full-Heusler MnCo2Si by DFT-PBE => magnetic moment 1.2 μB/atom [expt.: saturation moment per atom = 1.27 μB (ground state)]
CoNiAl2 [P4/mmm], (110) surface, 4.1 Å film by DFT (LDA) => magnetic moment 0.0 μB/atom
Ni3Ir [R-3m, #166], (11-20) surface plane, 6.5 Å thick film by r²SCAN+rVV10 => magnetic moment 0.8 μB/atom
Fe2Si [P-3m1, #164], (10-10) surface plane, 6.8 Å thick film by DFT-PBE => magnetic moment 1.1 μB/atom
rock-salt CrN [Fm-3m, #225], (110) surface plane, 4.3 Å thick film by RPBE (remark: not the ground state; doubtful) => magnetic moment 1.1 μB/atom
NiAg [P-6m2], (11-20) surface, 8.2 Å film by DFT-PBE (remark: doubtful) => magnetic moment 0.2 μB/atom
ZnMn [Pm-3m, #221] by BLYP => magnetic moment 1.4 μB/atom
2H-VS2 by rev-vdW-DF2 => magnetic moment 0.2 μB/atom
VSe2 [P-3m1, #164] by vdW-DF => magnetic moment 0.2 μB/atom
IrRh5, (100) film, about 13 Å thick ({111} on the underlying cubic axes), with Co for the outermost Rh by DFT-PBE => magnetic moment 0.7 μB/atom
Mn2CsP2 [I4/mmm, #139], (101) surface plane, 11.1 Å thick film by DFT-PBEsol => magnetic moment 0.9 μB/atom
CrHf2CN2 [I4mm, #107] by DFT-PBEsol => magnetic moment 0.4 μB/atom
CoIr [R-3m, #166] by DFT-PBE (remark: not the ground state) => magnetic moment 0.8 μB/atom
InTi [P-6m2, #187], (11-20) surface plane, 4.6 Å thick film by DFT-PBEsol => magnetic moment 0.4 μB/atom
CdI2-type FeBr2, two-dimensional crystal, layer count 2 by DFT (LDA) => magnetic moment 1.3 μB/atom
AlCo2V [Fm-3m, #225] by DFT-PBEsol => magnetic moment 0.5 μB/atom [expt.: saturation moment per atom = 0.412 μB (L2_1/B2, partial B2 disorder)]